WFe₂B₃ (Amm2) by GGA-PBE → net moment 0.51 μB per atom
Ni₂AgSn (Fm-3m), on the lattice of Ni2MnSn by GGA-PBEsol → net moment 0.00 μB per atom
NiCu₂Ag (P4/mmm), on the lattice of NiCu2Zn by WC → net moment 0.00 μB per atom
WVO₄ (P2₁/c) by HSEsol → net moment 0.49 μB per atom
PbV₂SnO₆ (Fm-3m) by r²SCAN → net moment 0.20 μB per atom
Ni (Im-3m) by GGA-PBEsol → net moment 0.56 μB per atom [measured: Ni (bcc, Im-3m): saturation moment per atom = 0.52 μB (film, grown on GaAs(100), thickness up to 3.5 nm)]
Bi₄NiGa₇O₁₈ (P2) by r²SCAN → net moment 0.03 μB per atom
MnCoPd₃Pt₃ (Pmm2) by GGA-PBEsol → net moment 0.94 μB per atom
BaBe₂V₂O₈ (P-3m1) by r²SCAN → net moment 0.00 μB per atom
Mn₃Fe₃Sn₂ (P-6m2), -0.5% biaxial strain in the (0001) plane by GGA-PBEsol → net moment 1.38 μB per atom
Sr₂FeTaO₆ (P4/mmm), -0.8% uniaxial strain along [100] by GGA-PBEsol → net moment 0.35 μB per atom
CrWN2 (P-6m2), -0.5% biaxial strain in the (0001) plane by revPBE → net moment 0.28 μB per atom
L10 NiMn by GGA-PBE → net moment 2.19 μB per atom
NaNiO₂ (P-1), on the lattice of NaMnO2 by r2SCANh → net moment 0.00 μB per atom
Bi₂RuFeO₆ (C2/m) by GGA-PBEsol → net moment 0.48 μB per atom
BaBi2V2O9 (Cmc21) by PBE+U → net moment 0.00 μB per atom
MgCoBO₄ (Ccc2) by PBE+U → net moment 0.00 μB per atom
SrCa₂Co₂O₆ (I4/mmm) by PBE+U → net moment 0.00 μB per atom
rutile VO₂, +0.75% shear strain between [001] and [110] by GGA-PBE → net moment 0.33 μB per atom
Fe₂PtNi (Pmmm), +1.2% uniaxial strain along [010] by LDA → net moment 1.56 μB per atom
Mn₂IrPd (C2/m) by revPBE → net moment 0.00 μB per atom
MnCoSe (F-43m) by GGA-PBE → net moment 1.33 μB per atom
NaLa₄CoO₈ (Cmmm) by r²SCAN → net moment 0.00 μB per atom
BaSrFeBiO₆ (F-43m), at 4 GPa by HSE (remark: not the ground state) → net moment 0.31 μB per atom
CaTiAsBr (Pmm2), on the lattice of CaTiAsI by GGA-PBEsol → net moment 0.50 μB per atom
Mg₃NiSi₂O₈ (Pmc2₁) by r²SCAN → net moment 0.14 μB per atom
Fe (I-43m) by r²SCAN → net moment 2.71 μB per atom [measured: Fe (Im-3m): saturation moment per atom = 2.22 μB (from saturation magnetisation)]
MgNi₂O₃ (P-3m1) by PBE+U → net moment 0.67 μB per atom
CoCrGe₂ (P2₁), -3% uniaxial strain along [001], other dimensions held by vdW-DF2 → net moment 0.23 μB per atom
Fe₂CoPd₅ (P4/mmm) by WC → net moment 1.21 μB per atom
GeCrO₃ (P-1) by r²SCAN → net moment 0.00 μB per atom
cubic LaCrO₃, on the lattice of LaVO3 by AM05 → net moment 0.60 μB per atom